* a-InGaZnO4 model prepared by cooling at 270 K/ps, Zn atom (bonded to 4 O; 3.58 Å from the defect) at an O vacancy (charge 0; the missing O was bonded to 1 In and 2 Zn; nearest metals Zn at 1.7 Å, Zn at 1.7 Å, In at 2.5 Å, Ga at 3.6 Å and Zn at 3.6 Å): r2SCAN (remark: such values missed their lab check; a learned potential made the glass) ⁶⁷Zn C_Q 24.0 MHz, EFG tensor asymmetry 0.50
* isolated neutral Al–Ta diatomic system, for the lowest-energy unrestricted determinant found: scalar-relativistic r²SCAN expectation value of S² at a separation of 0.25 Å 2.04, expectation value of S² at a separation of 0.3 Å 2.04, expectation value of S² at a separation of 0.35 Å 2.02, expectation value of S² at a separation of 0.4 Å 2.02, expectation value of S² at a separation of 0.45 Å 2.00, expectation value of S² at a separation of 0.5 Å 6.00
* bare TiO2-terminated tetragonal SrTiO3(001), etch step F2(g) → F (on 1 O and 1 Ti) + F (on 1 Ti) (F2 breaking its F-F bond), A = 1.21 nm² per surface cell: r²SCAN+rVV10 (remark: not checked against measurements) energy of reaction, separated reactants to product -3.38 eV
* amorphous Al2O3 with 7.2 OH per nm², Al atom (bonded to 2 C and Cl, and to O of the surface) of intact adsorbed AlMe2Cl, coverage 0.90 per nm²: PBEsol ΔSCF on r²SCAN+rVV10 geometries (remark: its lab check passed, but had no case like this; one small patch, and a learned potential made the glass; the surface is metastable, as it has a lower form; its calibration, in a metal, may not carry over; a bond of the surface opens) Al 2p3/2 binding energy (referenced to the vacuum level of the adsorbate-free surface, calibrated to one measured line) 78.32 eV
* gas-phase ion-pair formation e⁻ + MoCp2(OMe)2 → MoCp(OMe)2⁺ + Cp⁻ + e⁻: PBE0-D3(BJ)//ωB97X-D3(BJ) (remark: not checked against measurements) thermodynamic threshold energy at 0 K 6.26 eV
* amorphous HfO2 surface with an OH density of 6.7 nm⁻², reaction OH* + BuPO3H2 → O2P(OH)Bu* + H2O (BuPO3H2 = butylphosphonic acid), 1.19 nm² slab cell, gas phase at 10 Pa: transition-state theory on r²SCAN+rVV10 (remark: this method missed its lab check on sticking probabilities; a higher saddle may lie on the way; a lower path may exist; one patch of a glass that a learned potential made; with estimated vibrations) Arrhenius activation energy at 250 °C, relative to the adsorbed state 0.14 eV, base-10 logarithm of the Arrhenius A factor for reaction from the adsorbed precursor state in s⁻¹ at 250 °C 12.7, log k (base 10, k in s⁻¹) for the surface reaction from the adsorbed state at 250 °C 11.3, log10 of the backward rate constant (s⁻¹) at 250 °C 11.5, decadic logarithm of the reaction probability per incident molecule at 250 °C 0.0
* Al2O3/GaN(0001) interface with a nearby nitrogen vacancy, 0.9 Å into the GaN from interface 2, the N face, (000-1), of GaN against Al2O3, total charge +2, reaction: H in the N vacancy → the vacancy + H on a nearby anion: HISS + transition-state theory with a kT/h prefactor (remark: one path at one site in one model; the products have a lower arrangement; not checked against measurements) log10 k_−1 (k_−1 in s⁻¹, reverse step, ZPE-corrected) at 125 °C 9.1, log10 k_−1 (k_−1 in s⁻¹, reverse step, ZPE-corrected) at 400 °C 10.9
* short-circuited metal-ferroelectric-metal capacitor of P4mm PbTiO3(001) with RuO2-terminated SrRuO3(001) as the metal, 9-cation-layer film, PbO termination, SrRuO3 (cubic perovskite) strained to the film lattice, abrupt monodomain model: PBEsol on r²SCAN+rVV10 geometries (remark: the same calculation in r2SCAN+rVV10 missed its lab check; the film is so thin that its interfaces distort its middle; a band edge may be pinned at the Fermi level; includes any change in the interface's bonding) ferroelectric modulation of the electron barrier height (polarisation away from minus towards the electrode) 0.55 eV
* Y-doped t-HfO2 (P42/nmc) with 6.25% cation substitution, 1.56% charge-compensating and 1.56% uncompensated O vacancies per O site, fully relaxed, single Hf30Y2O62 SQS: r²SCAN+rVV10 (remark: the tetragonal cell is distorted, and is tetragonal only on average; the atoms moved further after the cell was relaxed, which leaves some stress) average Born effective charge of Y 3.98 e, average Born effective charge of Hf 5.15 e, average Born effective charge of O -2.62 e
* bare cubic TaN(100), distorted, F atom (in C4F2; bonded to C; one of 2 alike) of reacted hexafluorobutadiene (split into C4F2 (on N and Ta) and 4 × F (on Ta)), coverage 0.65 per nm²: RPBE ΔSCF on r²SCAN+rVV10 geometries (remark: not checked against measurements; the thin slab distorts; the surface is metastable, as it has a lower form; the slab is probably too thin, so it may be 0.4 eV off; other products may be lower) ΔE_B(F 1s) vs. C4F6(g) (F bound to C, 1.35 Å from its heavy neighbor) after adding the work function Φ of the adsorbate-free surface -3.89 eV
* gaseous bis(N,N'-diisopropylacetamidinato)magnesium (Mg(iPr-amd)2), C atom (bonded to 3 H and C; C-C 1.52 Å; one of 8 alike), isolated gas-phase molecule: r²SCAN ΔSCF on r²SCAN+rVV10 geometries (remark: its lab check passed, but lacked some of these elements) C 1s core-electron binding energy (CEBE) relative to vacuum after calibration to a single measured line 289.97 eV, C 1s CLS relative to C coordinated to 4 H in an isolated CH4 molecule -0.87 eV, ΔBE_initial(C 1s) vs. C bonded to 4 H in CH4(g) 0.00 eV, screening contribution to the C 1s binding energy shift with respect to C bound to 4 H atoms in gaseous CH4 -0.87 eV
* wurtzite AlN [P63mc], Ir on Al's site, charge +2, atom: N with 1 Ir at 1.93 Å and 3 Al at 1.95 Å, 1.9 Å from the defect: r²SCAN ΔSCF (remark: such values missed their lab check) N 1s XPS chemical shift relative to the defect-free host 2.13 eV, initial-state N 1s binding-energy shift with respect to the pristine crystal 2.82 eV, final-state term of the N 1s CLS (referenced to the defect-free bulk) -0.69 eV